Calculated properties

| Crystal | Symmetry | System | Method | Remark | Result |
|---|---|---|---|---|---|
| gaseous ZrF(OH) | - | name: fluoro(hydroxo)zirconium | CCSD(T)//ωB97X-D3(BJ) | not checked against measurements; a ground state's spin is unsure | adiabatic ionization potential 6.68 eV; vertical EA 0.88 eV; adiabatic electron affinity (EA_a) 0.96 eV |
| bare Si0.25Ge0.75(001)-2×1 surface, epitaxially strained to silicon (−3.0%) | - | reaction SiH3CH3(g) → SiH2CH3* + H* (dissociative adsorption) at the two atoms of one dimer (bare Si and bare Si), 2.36 nm² supercell | transition-state theory on HSE06-D3(BJ)//r2SCAN+rVV10 | r2SCAN+rVV10 missed its lab check on barriers; one random arrangement of the alloy | log10 of the reaction rate per free site in s⁻¹ from the gas at 1 Torr and 300 °C 3.7; log10 of the reaction rate per free site in s⁻¹ from the gas at 1 Torr and 400 °C 3.4; log10 of the reaction rate per free site in s⁻¹ from the gas at 1 Torr and 500 °C 3.2; log10 of the rate constant in s⁻¹ from the adsorbed state at 300 °C 9.2; log10 of the rate constant in s⁻¹ from the adsorbed state at 400 °C 9.6; log10 of the rate constant in s⁻¹ from the adsorbed state at 500 °C 9.9 |
| hydroxylated (0001) surface of α-Al2O3 with a bridging OH density of 15.3 nm⁻² | - | S atom (in CH3O3S, which has no bond to the surface; bonded to 3 O and C; accepting an H bond from O) of reacted MeSO3H (split into CH3O3S (with no bond to the surface) and H (on O)), 0.73 nm⁻² coverage | r2SCAN ΔSCF on r2SCAN+rVV10 geometries | not checked against measurements; other products may be lower | S 2p3/2 BE shift relative to S coordinated to 3 O and one C in methanesulfonic acid (MSA) vapor -2.49 eV; initial-state part of the S 2p3/2 shift (relative to S bonded to 3 O and C in gaseous MeSO3H) -1.43 eV; final-state (screening) part of the S 2p3/2 shift (relative to S bonded to 3 O and C in gaseous MeSO3H) -1.06 eV |
| clean Ge(001) 2×1 | - | reaction SiH2Cl2(g) → SiHCl2* + H* (dissociative adsorption) at the two atoms of one dimer (bare Ge and bare Ge), 2.56 nm² supercell | rev-vdW-DF2//r2SCAN+rVV10 | not checked against measurements | adsorption energy prior to reaction, negative for binding -0.40 eV; product energy referenced to the separated reactants -1.32 eV |
| D019 MoIr3 | - | - | GGA-PBEsol | not checked against measurements | ρ₀λ product along a (constant mean free path approximation) 9.48 ×10⁻¹⁶ Ω m²; ρ₀λ product along c (constant mean free path approximation) 8.40 ×10⁻¹⁶ Ω m²; (ρ₀λ)_avg, average over transport directions, constant mean free path 9.09 ×10⁻¹⁶ Ω m² |
| Cu | Fm-3m, cubic | Rh_Cu at the ESF on the (111) plane | PBEsol on r2SCAN geometries | not checked against measurements | E_seg at the site nearest the fault plane, negative for binding 0.026 eV; ΔE_seg (most favorable site near the fault, negative = segregation favored) 0.010 eV |
| Ir (111), bare | - | reaction MoOCl4 → MoOCl3* + Cl*, surface cell area 1.02 nm² | rev-vdW-DF2//r2SCAN+rVV10 | r2SCAN+rVV10 missed its lab check on barriers; other bonds change too | ΔE‡ relative to the separated reactants -2.60 eV |
| otherwise clean GaAs(001)-β2(2×4) | - | reaction Al(CH3)2* → AlCH3* + CH3(g) (desorption of a radical) at a surface As atom at the trench's edge, 2.55 nm² cell | HSE06-D3(BJ)//r2SCAN+rVV10 | not checked against measurements; includes a rearrangement of the surface; the surface rearranged as it relaxed | desorption reaction energy 3.41 eV |
| the aqueous cleavage of the Si-C bond of Si(OH)3-CH2Cl (a cluster model of a low-k film, as made or after a plasma) by water | - | 3 further explicit waters, in pure water, associative path | DLPNO-CCSD(T)/CBS//B3LYP-D4 plus ωB97M-V/SMD solvation | this method missed its lab check; in ωB97M-V/SMD it lies below a neighboring minimum, so is no barrier from that side | Gibbs free energy change at 25 °C from the separated reactants to transition state 1 (Si-O bond-forming step) 56.8 kJ/mol |
| Si2N2O | Cmc21, orthorhombic | pair made of substitutional C on the N site and substitutional C on the N site, charge +1, spin 1/2, about C1 symmetry, nucleus: Si with 1 O at 1.59 Å, 1 N at 1.70 Å and 2 C at 1.82 to 1.84 Å, 1.82 Å from the atom with the most spin | HSE | this charge is never the stable one; the isotropic part lacks core polarization | weakest principal silicon-29 hyperfine coupling 10.7 MHz; median-magnitude eigenvalue of A(²⁹Si) 14.0 MHz; ²⁹Si HF tensor principal value Aii (largest in magnitude) 16.5 MHz |
| BN | F-43m | As on N's site | r²SCAN | this charge state isn't settled | d_min(As–B), q = +2 1.80 Å; off-centre displacement of the As atom at charge +2 0.07 Å |
| gas-phase ligand exchange Rh(acac)3 + AlH3 → RhH(acac)2 + AlH2(acac) | - | acac: acetylacetonate | r2SCAN-D4//ωB97X-D3(BJ) | not checked against measurements | enthalpy of the singlet transition state relative to the separated reactants at 298 K 30.6 kJ/mol |
| In-Zn-O in the amorphous phase (In:Zn at. ratio 2:1) | - | O atom (bonded to 2 In and 2 Zn; 3.26 Å from the defect) at an O vacancy holding one H (charge -1; as H on metal; the missing O was bonded to 3 In and 1 Zn; nearest metals In at 1.8 Å, In at 2.0 Å, Zn at 2.1 Å, In at 3.2 Å and In at 3.4 Å) | r²SCAN | not checked against measurements; a learned potential made the glass; it may ionize in a larger cell; metals trap two of the electrons, and in HSE06 such forms are almost never as stable as charge +1; includes a lasting rearrangement of the glass; without the cell's charged background, about 0.2 eV higher per unit of positive charge; with the core hole its sign may differ | O 1s binding energy shift in the initial-state approximation, relative to the O mean in the pristine film 0.16 eV; initial-state ΔBE(O 1s) vs. the same atom without the defect 0.09 eV |
| a-InGaZnO4 | - | O atom (bonded to 2 In and 2 Zn; 2.86 Å from the defect) at interstitial H (charge -1; as H on metal; nearest metals Zn at 1.8 Å, Ga at 1.8 Å, In at 2.1 Å, In at 2.7 Å and Zn at 3.1 Å) | r²SCAN | such values missed their lab check; a learned potential made the glass; usually not the lowest form at this charge | ¹⁷O quadrupole coupling C_Q (eQV_zz/h) -3.43 MHz; asymmetry parameter η of the electric field gradient tensor 0.45 |
| amorphous Si36N22C28H54 (SiCN:H, [H] = 39 at.%) | - | reaction Si-CH3 + H2S → Si-SH + CH4 of one molecule with one Si-CH3 bond, typical-bond average, N = 3 | PBE0-D3(BJ) on r2SCAN+rVV10 geometries | barely checked against measurements; the glass is a bond-switching model; probably about 0.2 eV too low, to judge by coupled cluster on molecules | E(TS) − E(free molecule) − E(empty glass) 1.97 eV; barrier to reaction from the molecule's energetically most favourable state beside the bond 2.36 eV |
| reaction Ru(cyclo[CCHCHCHCH])(Cp)* → Ru(Cp)* + cyclo[CCHCHCHCH]* on Al-terminated RuAl(100) | - | - | harmonic transition-state theory on rev-vdW-DF2 | this method missed its lab check on barriers | log10(k1/s⁻¹), forward step, T = 200 °C 6.0; log10(k1/s⁻¹), forward step, T = 300 °C 7.3; log10(k1/s⁻¹), forward step, T = 400 °C 8.1; log10 of the backward rate constant in site⁻¹ s⁻¹ at 300 °C and unit coverages 6.9 |
| ruthenium interstitial in amorphous AlN | - | +2 charge state, Fermi level at the middle of the gap, averaged over supercells using the most stable site in each | r2SCAN+rVV10 on r2SCAN geometries | not checked against measurements; a learned potential made the glass | E_sol vs. bulk Ru 3.94 eV; solution energy relative to a free Ru atom -2.73 eV |
| the (21-33) twin boundary in hcp Os | - | - | RPBE | the same calculation in r2SCAN missed its lab check | excess energy of the grain boundary per unit area 2.206 J m⁻² |
| CH3NCH adsorbed on W(110) | - | - | r2SCAN+rVV10//rev-vdW-DF2 | the same calculation in rev-vdW-DF2 missed its lab check | formation energy referenced to gas-phase CH4, NH3 and H2 0.30 eV |
| clean Pd-terminated Pd2Si(11-20) surface (Fe2P-type structure) | - | cut leaving the top layer 0.44 Å over a (Pd) layer, smallest surface repeat unit | r²SCAN | not checked against measurements | fraction of electrons undergoing interband reflection 0.17 |
| pristine Ru(0001) compared to a-SiO2 with a surface OH density of 4.1 per nm² | - | initial uptake of tricarbonyl(trimethylenemethane)ruthenium after the inhibitor pentanenitrile (100 Pa; a full layer wherever it stays), partial pressure of the precursor: 10 Pa | transition-state theory on optB88-vdW//r2SCAN+rVV10 (no better than guessing on published processes) | r2SCAN+rVV10 missed its lab check on sticking probabilities; first steps on ideal surfaces, not a film's selectivity; one patch of a glass that a learned potential made; the limits are for a further step that takes 1 s or no time; the reference surface relaxed to a lower form; the slab has a lower form; this approach missed its lab check on selectivity; uptake on Ru(0001) is rough | lower bound on log10 of the ratio of uptake rates, Ru(0001) to SiO2, at 350 °C 4.8; upper bound of log_10(r_Ru(0001)/r_SiO2), r = uptake rate, at 350 °C 8.7 |
| clean (100) surface of MgO | - | Cl atom (bonded to Mg of the surface) of reacted SiMe3Cl (split into C3H9Si (on O) and Cl (on Mg)), 0.71 nm⁻² coverage | r2SCAN ΔSCF on r2SCAN+rVV10 geometries | not checked against measurements; other products may be lower | Cl 2p3/2 BE shift (ref. Si-bonded Cl in TMCS gas) -4.18 eV; initial-state part of the Cl 2p3/2 shift (relative to Cl bonded to Si in gaseous SiMe3Cl) -3.14 eV; final-state (screening) part of the Cl 2p3/2 shift (relative to Cl bonded to Si in gaseous SiMe3Cl) -1.04 eV |
| Ga-site-doped GaAs (F-43m) with 6.9×10²⁰ Cd atoms per cm³ (3.12% of that sublattice) | - | neutral dopants on a regular lattice, r2SCAN cell of the dopant-free crystal, SOC off | r²SCAN | the same calculation in HSE06 missed its lab check | doping-induced increase in optical bandgap 0.349 eV; optical effective mass of holes m*_opt 0.418 m_e; ħω_p 1.50 eV |
| zinc-blende InSb | F-43m | interstitial Na, with the pure elements as reservoirs | r2SCAN+rVV10 with HSE06 band edges | an unsure finite-size correction; a lower state may be missing; not checked against measurements | defect formation energy at mid-gap -0.70 eV; thermodynamically stable charge state at EF = E_VBM + Eg/2 1 e |